ωB97M-V//ωB97X-D3(BJ) run on ligand-exchange reaction TaBr5 + Al(N(CH3)2)3 → Ta(N(CH3)2)Br4 + Al(N(CH3)2)2Br in the gas phase (remark: not checked against measurements) finished: enthalpy of the singlet transition state for step 2 of 2 relative to the separated reactants at 298 K = -103.4 kJ/mol
r²SCAN-D4//ωB97X-D3(BJ) run on gas-phase ligand transfer Mo(N(CH3)2)4 + AlH3 -> MoH(N(CH3)2)3 + AlH2(N(CH3)2) (remark: not checked against measurements) finished: enthalpy of the singlet transition state for step 2 of 2 relative to the separated reactants at 298 K = -124.3 kJ/mol
r²SCAN-D4//ωB97X-D3(BJ) run on gas-phase ligand exchange between Si(CH3)3(N(CH3)2) and SiCl(CH3)3 to give SiCl(CH3)2(N(CH3)2) and Si(CH3)4 (remark: not checked against measurements) finished: enthalpy of the singlet transition state for step 1 of 2 relative to the separated reactants at 298 K = 209.5 kJ/mol
ωB97M-V//ωB97X-D3(BJ) run on O-transfer channel of the gas-phase RuH2(PF3)3 + N2O reaction leading to RuH2(O)(PF3)3 + N2 (remark: this method missed its lab check on activation energies; a far lower saddle may exist) finished: TS enthalpy at 298 K vs. separated reactants (triplet path, step 1 of 2) = 172.9 kJ/mol
r²SCAN-D4//ωB97X-D3(BJ) run on gas-phase reaction Ru(cyclo[CHCHCHCHN])(EtCp) + Si(CH3)(OSiH3)3 → Ru(cyclo[CHCHCHCHN])(CH3) + Si(OSiH3)3(cyclo[C(CH2CH3)CHCHCHCH]), second reactant: a molecular model of a methyl; surface modeled: a low-k organosilicate (remark: not checked against measurements) finished: enthalpy of the singlet transition state for step 1 of 2 relative to the separated reactants at 298 K = 232.4 kJ/mol
PBE0-D3(BJ)//ωB97X-D3(BJ) run on metathesis reaction TaH(CH3)2Cl2 + AlH3 → TaH2(CH3)Cl2 + AlH2(CH3) in the gas phase (remark: not checked against measurements) finished: enthalpy of the singlet transition state for step 2 of 2 relative to the separated reactants at 298 K = -43.7 kJ/mol
PBE0-D3(BJ)//ωB97X-D3(BJ) run on the gas-phase ligand exchange HfCl4 + SiF4 → HfCl3F + SiClF3 (remark: not checked against measurements; part of the path wasn't followed, so the barrier may be higher) finished: enthalpy of activation at 298 K measured from the separated reactants along the singlet path = 65.3 kJ/mol
PW6B95-D3(BJ)//ωB97X-D3(BJ) run on gas-phase silylation Rh(EtCp)(cod) + SiH4 → Rh(SiH3)(cod) + EtCpH, EtCpH: 1-ethylcyclopentadiene, cod: 1,5-cyclooctadiene (remark: not checked against measurements; part of the path wasn't followed, so the barrier may be higher; a lower saddle may exist) finished: enthalpy of the singlet transition state for step 1 of 2 relative to the separated reactants at 298 K = 120.1 kJ/mol
r²SCAN-D4//ωB97X-D3(BJ) run on the gas-phase ligand exchange Ta((CH3)3CN)(N(CH3)2)3 + SiH2Cl2 → Ta((CH3)3CN)(N(CH3)2)2Cl + SiH2ClN(CH3)2 (remark: not checked against measurements) finished: enthalpy of the singlet transition state for step 2 of 2 relative to the separated reactants at 298 K = -4.5 kJ/mol
CCSD(T)//ωB97X-D3(BJ) run on metathesis reaction HfF4 + SiCl4 → HfClF3 + SiCl3F in the gas phase (remark: not checked against measurements; part of the path wasn't followed, so the barrier may be higher; its basis overbinds saddles with such heavy atoms, so the barrier is probably too low) finished: enthalpy of activation at 298 K measured from the separated reactants along the singlet path = 43.3 kJ/mol
r²SCAN-D4//ωB97X-D3(BJ) run on gas-phase protolysis Pt(MeCp)(CH3)Cl2 + HCl → Pt(MeCp)Cl3 + CH4 (remark: the same calculation in ωB97M-V missed its lab check on activation energies) finished: enthalpy of the singlet transition state for step 2 of 2 relative to the separated reactants at 298 K = 132.0 kJ/mol
PBE0-D3(BJ)//ωB97X-D3(BJ) run on the gas-phase oxidative addition Rh(EtCp) + H2S → RhH(EtCp)(SH) (remark: the same calculation in ωB97M-V missed its lab check on activation energies) finished: TS enthalpy at 298 K vs. separated reactants (triplet path, step 1 of 2) = -100.6 kJ/mol
PBE0-D3(BJ)//ωB97X-D3(BJ) (ωB97X-V for some structures) run on gas-phase reaction between RuCl2(CO)3 and SiF2 yielding the insertion product Ru(SiClF2)Cl(CO)3 (remark: the same calculation in ωB97M-V missed its lab check on activation energies; part of the path wasn't followed, so the barrier may be higher) finished: enthalpy of the singlet transition state for step 2 of 2 relative to the separated reactants at 298 K = -234.5 kJ/mol
PW6B95-D3(BJ)//ωB97X-D3(BJ) run on gas-phase ligand exchange NiCp(NO) + Al(CH3)3 → Ni(CH3)(NO) + Al(CH3)2Cp (remark: not checked against measurements; spin-contaminated) finished: enthalpy of the singlet transition state for step 1 of 2 relative to the separated reactants at 298 K = -3.6 kJ/mol
r²SCAN-D4//ωB97X-D3(BJ) run on metathesis reaction Pt(CH2CHCH2)2 + GeH4 → PtH(CH2CHCH2) + GeH3CH2CHCH2 in the gas phase (remark: not checked against measurements) finished: enthalpy of the singlet transition state for step 1 of 2 relative to the separated reactants at 298 K = 29.2 kJ/mol